DFT-PBEsol run on La3PAs2 (space group Immm) finished: near-Fermi-level density of states (DOS, window half-width ≈ 0.2 eV) = 0.118 states/eV per atom
DFT-PBEsol run on Mo2N4NbTi (space group P-6m2) finished: near-Fermi-level density of states (DOS, window half-width ≈ 0.2 eV) = 0.404 states/eV per atom, G_VRH = 239.5 GPa, Young's modulus (Voigt–Reuss–Hill average) = 583.0 GPa, elastic stiffness coefficient c11 = 607.3 GPa, elastic stiffness coefficient c12 = 179.1 GPa, elastic stiffness coefficient c13 = 186.0 GPa
DFT-PBEsol run on AuBaIn3 (space group I4mm), (100) face, thickness t = 9.5 Å finished: near-Fermi-level density of states (DOS, window half-width ≈ 0.2 eV) = 0.593 states/eV per atom
rev-vdW-DF2 run on LaPd4Sn2 (space group P4_2/mnm), (001) face, thickness t = 10.6 Å finished: near-Fermi-level density of states (DOS, window half-width ≈ 0.2 eV) = 0.784 states/eV per atom
HISS run on Ag3Sn (space group Imm2) finished: near-Fermi-level density of states (DOS, window half-width ≈ 0.2 eV) = 0.235 states/eV per atom, average electron speed at the Fermi level = 11.69 10⁵ m/s
GAM run on CoSi2Zr3 (space group Pnma), (001) face, thickness t = 10.3 Å finished: near-Fermi-level density of states (DOS, window half-width ≈ 0.2 eV) = 0.887 states/eV per atom
DFT-PBEsol run on CNTa2 (space group P-6m2) finished: near-Fermi-level density of states (DOS, window half-width ≈ 0.2 eV) = 0.504 states/eV per atom
DFT-PBEsol run on MgSc3Ir2 (space group P4/mmm), (110) surface, 6.6 Å film (remark: doubtful) finished: near-Fermi-level density of states (DOS, window half-width ≈ 0.2 eV) = 0.885 states/eV per atom